{"formula": "monoclinic HfO₂", "case": "interstitial N atom, overall spin moment 1 μB when the defect charge is 0, 0 μB when it is -1", "xc": "DD-r2SCAN", "remark": "the host also self-traps holes; such values missed their lab check", "FWHM at 0 K of the luminescence from hole capture by a centre of charge -1 [eV]": 0.55}